DFT results

V<sub>4</sub>InAlC<sub>2</sub> (vanadium indium aluminum carbide) [P-6m2, No. 187] by RPA@r2SCAN -> E<sub>f</sub> -0.47 eV/atom